At the LAK with a full core hole on r²SCAN geometries level, the mean spectrum of 8 random O atoms in In-Ga-Zn oxide (amorphous, 2:1:1 metal atomic ratio) (defect-free, quenched sample 8, 1 eV broadening, energy scale calibrated to ZnO's measured peak) (remark: such values missed their lab check; a learned potential made the glass) shows an onset of the O K-edge absorption (where the cross-section reaches 0.25 Mb) of 532.18 eV, a centroid of the O K-edge absorption (over 528 to 548 eV) of 538.46 eV and a peak energy of the O K-edge absorption (the only peak) of 534.0 eV.

According to r²SCAN with half a core hole, an O atom (neighbours In at 2.09 Å (which has 5 O), In at 2.15 Å (7 O), Zn at 2.17 Å (5 O), In at 2.18 Å (5 O)) in In-Ga-Zn oxide (amorphous, 3:1:2 metal atomic ratio) (defect-free, quenched sample 7, 1 eV broadening, energy scale calibrated to ZnO's measured peak) (remark: such values missed their lab check; a learned potential made the glass) has an onset of the O K-edge absorption (where the cross-section reaches 0.25 Mb) of 531.58 eV, a centroid of the O K-edge absorption (over 528 to 548 eV) of 538.34 eV, a peak energy of the O K-edge absorption (1st of 2 peaks) of 533.3 eV and a peak energy of the O K-edge absorption (2nd of 2 peaks) of 539.5 eV.

At the LAK with a full core hole on r²SCAN geometries level, an O atom (neighbours Ga at 1.81 Å (which has 4 O), Zn at 1.92 Å (4 O), Zn at 1.94 Å (4 O)) in non-crystalline Ga-Zn oxide of metal composition Ga:Zn = 1:2 (defect-free, quenched sample 1, 1 eV broadening, energy scale calibrated to ZnO's measured peak) (remark: such values missed their lab check; a learned potential made the glass) shows an onset of the O K-edge absorption (where the cross-section reaches 0.25 Mb) of 532.18 eV, a centroid of the O K-edge absorption (over 528 to 548 eV) of 538.86 eV, a peak energy of the O K-edge absorption (1st of 4 peaks) of 534.0 eV, a peak energy of the O K-edge absorption (2nd of 4 peaks) of 535.2 eV, a peak energy of the O K-edge absorption (3rd of 4 peaks) of 537.1 eV and a peak energy of the O K-edge absorption (4th of 4 peaks) of 542.2 eV.

At the r²SCAN with half a core hole level, an O atom (neighbours Zn at 1.92 Å (which has 4 O), Zn at 1.92 Å (3 O), Zn at 1.99 Å (4 O), Zn at 2.08 Å (4 O)) in non-crystalline Ga-Zn oxide of metal composition Ga:Zn = 1:5 (defect-free, quenched sample 5, 1 eV broadening, energy scale calibrated to ZnO's measured peak) (remark: such values missed their lab check; a learned potential made the glass) shows an onset of the O K-edge absorption (where the cross-section reaches 0.25 Mb) of 532.00 eV, a centroid of the O K-edge absorption (over 528 to 548 eV) of 538.95 eV and a peak energy of the O K-edge absorption (the only peak) of 537.4 eV.